Simulation summary

Q: What does PBEsol give for a Ta atom occupying a Sn lattice site in NaCl-type SnSe (1/16 substitution) (remark: doubtful)?
A: The substitution energy is 1.67 eV.

Task: estimate the r2SCAN result for Zn substituting for Co (next to 4 Al and 4 Hf) in HfCo3Al2 (space group P-3m1) (1 in 18) (remark: doubtful).
Answer: substitution energy 1.01 eV

Q: What does HSE06 give for a Si atom occupying a B lattice site in Tl₃BO₃ (space group P6₃/m, No. 176) (1/4 substitution) (remark: doubtful: it includes the strain energy of another functional's geometry)?
A: The substitution energy is 1.35 eV.

Task: estimate the PBEsol result for a Ga atom occupying a Zn lattice site in Nb₃Zn (space group Pm-3n, No. 223) (1/8 substitution).
Answer: substitution energy -0.85 eV

Q: What does r2SCAN give for a C atom occupying a Se lattice site in hexagonal ZnSe (1/18 substitution)?
A: The substitution energy is 6.03 eV.

Q: What does rVV10 give for Bi substituting for S (site 2 of 2) in Ga3Se2S (space group P3m1) (1 in 6)?
A: The substitution energy is 2.28 eV.

Q: What does OFR2 give for an As atom occupying a Ge lattice site (site 1 of 8) in SnGe₈Si₃ (space group P3m1, No. 156) (1/32 substitution) (remark: doubtful: it includes the strain energy of another functional's geometry)?
A: The substitution energy is 0.42 eV.

Q: What does HSE06 give for a Cd atom occupying an In lattice site in CaLaZnIn (space group F-43m, No. 216) (1/8 substitution)?
A: The substitution energy is 0.41 eV.

Task: estimate the SOGGA result for a Li atom occupying an Au lattice site in Au₂Cu₁₃ (space group P-1, No. 2) (1/4 substitution) (remark: doubtful: it includes the strain energy of another functional's geometry).
Answer: substitution energy -0.09 eV

Q: What does r2SCAN give for a Cu atom occupying a Pt lattice site in PtGaGe (space group F-43m, No. 216) (1/8 substitution)?
A: The substitution energy is 1.53 eV.

Task: estimate the HSE06 result for a Cu atom occupying a Sn lattice site in Ag₂SnSiTe₄ (space group Fmm2, No. 42) (1/4 substitution) (remark: doubtful: it includes the strain energy of another functional's geometry).
Answer: substitution energy 0.29 eV

Q: What does r2SCAN give for a Sb atom occupying a Ge lattice site (site 4 of 7) in Ge₁₃C (space group I-4m2, No. 119) (1/26 substitution)?
A: The substitution energy is 1.02 eV.

Q: What does PBEsol give for a Bi atom occupying a Sb lattice site (6-fold site) in LaSb₅O₁₂ (space group R-3m, No. 166) (1/10 substitution)?
A: The substitution energy is 2.42 eV.

Task: estimate the r2SCAN+rVV10 result for an As atom occupying a Se lattice site (site 2 of 3) in Pt₅Se₆Te₄ (space group P-1, No. 2) (1/12 substitution) (remark: doubtful: it includes the strain energy of another functional's geometry).
Answer: substitution energy 0.17 eV

Q: What does r2SCAN give for a Hg atom occupying an Al lattice site (6-fold site) in Nb₆Al₇ (space group R-3m, No. 166) (1/28 substitution)?
A: The substitution energy is 0.61 eV.

Q: What does PBEsol give for Pd substituting for Ga in chalcopyrite CuGaTe2 (space group I-42d) (1 in 10)?
A: The substitution energy is 0.90 eV.